DFT results

crystal	symmetry	system	method	remark	result
substitutional nitrogen impurity (N_O) in amorphous In-Ga-Zn-O of composition In:Ga:Zn = 10:1:1	-	charge +1, as N bonded to an O, with O bonded to In at 2.22 Å, In at 2.24 Å, and N bonded to Ga at 1.93 Å, Ga at 1.98 Å, Zn at 2.00 Å	DFT (r2SCAN)	a learned potential made the glass	O-N bond length 1.512 Å; highest harmonic wavenumber of the defect's atoms, with the host held 788 cm-1; Bader charge of that O -0.88 e; Bader charge of that N -0.93 e
gas-phase dissociative electron attachment e⁻ + ZrCpCl → ZrCp⁻ + Cl	-	-	r2SCAN-D4//ωB97X-D3(BJ)	not checked against measurements	thermochemical threshold energy at 0 K 4.90 eV
reaction Ru(chd)(CO)3* + O* → Ru(CO)3* + cyclo[CH(O)CH2CH2CHCHCH]* on Ru(0001) precovered with 7.5 O per nm²	-	1.59 nm² cell, chd: 1,3-cyclohexadiene	harmonic transition-state theory on rev-vdW-DF2	this method missed its lab check on clean surfaces' barriers; the barrier may be too high, as the path starts above the reactants' lowest state; only an estimate, as no saddle converged; may be too fast, as any rise to the separated fragments isn't counted	log10 of the forward rate constant in s⁻¹ (200 °C, per site at unit coverages) -22.2; log10 of the forward rate constant in s⁻¹ (300 °C, per site at unit coverages) -15.6; log10 of the forward rate constant in s⁻¹ (400 °C, per site at unit coverages) -10.9
67° (1̄ 3 1̄)/(2̄ 0 1) asymmetric grain boundary in C54-TiSi₂	-	a-axis shortest, c-axis longest	DFT (r2SCAN)	-	radius of the largest interstitial hole, to the nearest nucleus 1.96 Å
an isolated pair of neutral Ge and Y atoms	-	lowest electronic state found, head-on collision, by centre-of-mass energy	scalar-relativistic PBE0	not checked against measurements	distance of closest approach (at 1000 eV) 0.614 Å; distance of closest approach (at 3000 eV) 0.4325 Å
Se + Cs system (two neutral atoms in free space)	-	lowest of the calculated electronic states	scalar-relativistic r2SCAN	-	energy of the next electron configuration found above the lowest (1.4 Å apart) 0.55 eV; energy of the next electron configuration found above the lowest (2.6 Å apart) 0.62 eV
the gas-phase dissociative electron attachment e⁻ + Si(CH2Ph)(OMe)3 → Si(CH2Ph)(OMe)2⁻ + OCH3	-	-	ωB97M-V//ωB97X-D3(BJ)	not checked against measurements	thermochemical threshold energy at 0 K 3.74 eV
Cu in place of one Rh atom 4.0 Å below the Rh(110) surface	-	-	BEEF-vdW on rescaled rev-vdW-DF2 geometries	the same calculation in rev-vdW-DF2 missed its lab check on pure metals	substitution energy (Cu taken from solid Cu, Rh returned to solid Rh) 0.24 eV; segregation energy (from the like site 5.2 Å deep, negative if this site is favored) 0.00 eV
elementary step Ta(CH₃)₃Cl₂(ads) + H(ads) → Ta(CH₃)₂Cl₂(ads) + CH₄(ads) on the Al-terminated (110) surface of Al₃Ta	-	-	harmonic transition-state theory on rev-vdW-DF2	this method missed its lab check on barriers; an adsorbed state has a lower form, perhaps behind a barrier; a lower minimum lies just before the saddle	log10 of the forward rate constant in s⁻¹ (200 °C, per site at unit coverages) 8.2; log10 of the forward rate constant in s⁻¹ (300 °C, per site at unit coverages) 8.5; log10 of the forward rate constant in s⁻¹ (400 °C, per site at unit coverages) 8.8
α-quartz SiO2	P3221	B on Si's site next to S on O's site, charge -1, atom: Si with 3 O at 1.63 to 1.64 Å and 1 S at 2.04 Å, 2.0 Å from the defect	DFT (r2SCAN)	-	Bader charge of Si (ground state) 3.09 e; change in the Bader charge of Si (from the perfect crystal) -0.14 e
H/Ge(001)-(2×1)	-	reaction SiH2Cl2(g) + H* → SiHCl2* + H2(g) (exchange with a surface group; the two bonds swap partners) at a surface Ge atom, lateral cell area of 2.56 nm²	transition-state theory on ωB97M-V//r2SCAN+rVV10 with a CCSD(T) cluster correction	not checked against measurements; a lower path may exist	log10 of the rate of crossing the barrier in s⁻¹ (from the gas at 1 Torr, per free site, 300 °C) -17.6; log10 of the rate of crossing the barrier in s⁻¹ (from the gas at 1 Torr, per free site, 400 °C) -14.7; log10 of the rate of crossing the barrier in s⁻¹ (from the gas at 1 Torr, per free site, 500 °C) -12.5; log10 of the rate constant of crossing the barrier in s⁻¹ (from the adsorbed state, 300 °C) -9.3; log10 of the rate constant of crossing the barrier in s⁻¹ (from the adsorbed state, 400 °C) -6.1; log10 of the rate constant of crossing the barrier in s⁻¹ (from the adsorbed state, 500 °C) -3.7
gaseous Zn(SH)2	-	name: bis(sulfanyl)zinc	CCSD(T)//ωB97X-D3(BJ)	not checked against measurements	vertical ionization energy 9.88 eV; adiabatic ionization energy 9.68 eV; adiabatic electron affinity 0.64 eV; anion vertical detachment energy 1.77 eV